DFT results

SevenNet-0 (machine-learned potential) run on La5Au (P4/mmm), (110) surface, 7.9 Å film finished: surface energy = 0.46 J/m²
DFT-PBEsol run on triclinic Ga2MgSSeTe2 (P1) finished: CBM effective mass = 0.18 m_0
N12 run on hexagonal OSrTeZn(11-20) surface (P6_3mc), 6.2 Å thin film finished: ionisation energy = 4.56 eV
HSE03 run on Pb4SnS4Se (Cm), (010) surface, 4.2 Å film finished: calculated direct gap E_g,dir = 2.126 eV
DFT-r2SCAN run on triclinic MgPb7Se8 (P-1), Sn_{Pb} center (site 3 of 4), 1 of 14 replaced finished: substitution energy = 0.55 eV
DFT-r2SCAN run on Cu3BiSe4 (Pmn21), (110) surface, 10.4 Å film finished: WF = 5.02 eV
DFT-r2SCAN run on AuSb2F12 (P-1), neutral Cu interstitial, 30-atom cell finished: density of states N(E) averaged over approximately E_F ± 0.4 eV = 0.098 states/eV per atom, DOS spin polarization near E_F = -82.02 %, net spin magnetization integrated over the cell = 1 μB, largest local magnetic moment (spin contribution) = 0.520 μB
HSE12s run on cubic CaTl3 (Pm-3m), neutral V_{Tl} center, periodic cell with 32 atoms (remark: doubtful) finished: density of states N(E) averaged over approximately E_F ± 0.4 eV = 0.526 states/eV per atom
r2SCAN+SOC run on orthorhombic Al6CaPt2Sr (Amm2) finished: average volume per atom = 20.2 Å^3/atom
M06-2X run on RbK2Ag3Sb2 (R-3m) finished: calculated maximum gap around the Fermi energy = 3.580 eV, calculated ε(lowest unoccupied) − ε(highest occupied) = 3.580 eV
DFT-PBEsol run on AgCu6 (Immm) finished: Debye temperature from elastic constants = 327.1 K
DFT-HSE06 run on rhombohedral CdInPS (R3m) finished: calculated direct gap E_g,dir = 1.563 eV